We ran B3LYP on trigonal GaAlSb<sub>2</sub> (P3m1, no. 156) and found that its computed E<sub>g</sub> is 1.22 eV.

When trigonal InGaAlN<sub>3</sub> (P3m1, no. 156) is calculated with HSE06, the computed E<sub>g</sub> is 1.82 eV.

We ran r²SCAN on orthorhombic In<sub>2</sub>AlSb<sub>2</sub>As (Imm2, no. 44) (with the lattice vectors of In<sub>2</sub>GaSb<sub>2</sub>As) and found that its computed E<sub>g</sub> is 0.43 eV.

We ran HSE06 on monoclinic AlIn<sub>3</sub>N<sub>4</sub> (Cm, no. 8) (-2.25% biaxial strain in (010), no Poisson relaxation) and found that its computed E<sub>g</sub> is 1.70 eV.

When trigonal Ti<sub>4</sub>In<sub>2</sub>CN (P-3m1, no. 164) (under uniaxial strain of +3% in the [11-20] direction) is calculated with PBEsol, the computed E<sub>g</sub> is 0.00 eV.

We ran PBEsol on hexagonal Na<sub>2</sub>NI (P-6m2, no. 187) and found that its computed E<sub>g</sub> is 0.00 eV.

When trigonal Al<sub>2</sub>GaP<sub>2</sub>As (P3m1, no. 156) is calculated with GW (G0W0@PBE), the computed E<sub>g</sub> is 1.65 eV.

We ran PBEsol on cubic HfSn<sub>5</sub>N<sub>8</sub> (F-43m, no. 216) (with the lattice vectors of GeSn<sub>5</sub>N<sub>8</sub>) and found that its computed E<sub>g</sub> is 1.15 eV.

When a sheet of WMoSe<sub>4</sub> (in-plane ε<sub>xx</sub> = ε<sub>yy</sub> = -0.5%) is calculated with HSE06, the computed E<sub>g</sub> is 2.11 eV.

When tetragonal barium iron niobate (P4/mmm, no. 123) (at 7.5 GPa) is calculated with HSEsol, the computed E<sub>g</sub> is 0.00 eV.

When HgZn4S5 (R3m) (+1% uniaxial strain along [1-100], other dimensions held) is calculated with revPBE, the computed E<sub>g</sub> is 1.21 eV.

When ScGe2SbTe5 (P3m1) (-1% biaxial strain in the (0001) plane) is calculated with GLLB-SC, the computed E<sub>g</sub> is 0.71 eV.

We ran GW (G0W0@PBE) on trigonal CaCd<sub>2</sub>As<sub>2</sub> (P-3m1, no. 164) and found that its computed E<sub>g</sub> is 0.81 eV.

We ran r²SCAN on monoclinic YScAl<sub>2</sub>N<sub>4</sub> (P2/m, no. 10) (biaxial ε<sub>∥</sub> = -1.5%, (001) plane) and found that its computed E<sub>g</sub> is 0.95 eV.

We ran PBE on orthorhombic Al<sub>3</sub>B<sub>5</sub>N<sub>8</sub> (Pmm2, no. 25) (at 2 GPa) and found that its computed E<sub>g</sub> is 3.49 eV.

We ran HSE06@PBE on SnGeSe2 (Pmn21) (+3.6% biaxial strain in the (010) plane) and found that its computed E<sub>g</sub> is 1.35 eV.